Computed values

Compound & Case & Functional & Remark & Result \\
\hline
initially bare amorphous InGaZnO4, after adsorbing 3.4 HF per nm² & 1.16 nm² cell & r2SCAN+rVV10 & a rebuilt layer, which a real surface needn't reach; one patch of a glass that a learned potential made & average Bader charge, before surface modification, on surface Zn atoms that receive 1 added F 1.28 e; ⟨q_Bader⟩ after modification, surface Zn coordinated by 1 added F 1.37 e; average initial length of the Zn–O back bonds left unbroken by the modification, for surface Zn atoms that bond to 1 added F 1.912 Å; dbb(Zn–O), mean over intact back bonds, after modification, surface Zn bonded to 1 added F 1.945 Å \\
hydroxylated α-Al2O3(1-102), with 4.1 terminal OH and 4.1 bridging OH per nm², after adsorbing 4.9 HF per nm² & 1.22 nm² cell & r2SCAN+rVV10 & the starting surface has a lower form & average Bader charge, before surface modification, on surface O atoms that receive 1 added H -1.60 e; ⟨q_Bader⟩ after modification, surface O coordinated by 1 added H -1.45 e; average initial length of the O–Al back bonds left unbroken by the modification, for surface O atoms that bond to 1 added H 1.853 Å; dbb(O–Al), mean over intact back bonds, after modification, surface O bonded to 1 added H 1.962 Å \\
GaN(10-10), with one NH2 on each top Ga and one H on each top N, after adsorbing 8.1 HF per nm² & 0.99 nm² cell & r2SCAN+rVV10 & - & average Bader charge, before surface modification, on surface Ga atoms that receive 2 added F 1.69 e; ⟨q_Bader⟩ after modification, surface Ga coordinated by 2 added F 1.85 e; average initial length of the Ga–N back bonds left unbroken by the modification, for surface Ga atoms that bond to 2 added F 1.954 Å; dbb(Ga–N), mean over intact back bonds, after modification, surface Ga bonded to 2 added F 1.967 Å \\
initially bare ZrN(100) with 9.5 N per nm² removed and 3 F put in place of each & A = 0.84 nm² per surface cell & r2SCAN+rVV10 & a rebuilt layer, which a real surface needn't reach; its electronic state is in doubt & average Bader charge, before surface modification, on surface Zr atoms that receive 1 added F 1.91 e; ⟨q_Bader⟩ after modification, surface Zr coordinated by 1 added F 1.92 e; average initial length of the Zr–N back bonds left unbroken by the modification, for surface Zr atoms that bond to 1 added F 2.288 Å; dbb(Zr–N), mean over intact back bonds, after modification, surface Zr bonded to 1 added F 2.264 Å \\
initially bare Mo(211), after adsorbing 8.3 S per nm² & 0.97 nm² cell & r2SCAN+rVV10 & a rebuilt layer, which a real surface needn't reach; r2SCAN+rVV10's magnetism here may be an artefact & average Bader charge, before surface modification, on surface Mo atoms that receive 2 added S -0.04 e; ⟨q_Bader⟩ after modification, surface Mo coordinated by 2 added S 0.36 e; average backbond length to Mo before the modification for surface Mo bound to 2 of the added S (intact backbonds only) 2.685 Å; post-modification average Mo–Mo back-bond distance (unbroken bonds) at surface Mo sites with 2 added S 2.730 Å \\
HF-modified AlN(0001) (2.0 HF adsorbed per nm², top Al initially 75% NH₂-capped and 25% NH₃-capped) & A = 1.00 nm² per surface cell & r2SCAN+rVV10 & the polar slab has an unscreened field & average Bader charge, before surface modification, on surface N atoms that receive 1 added H -1.53 e; ⟨q_Bader⟩ after modification, surface N coordinated by 1 added H -1.38 e \\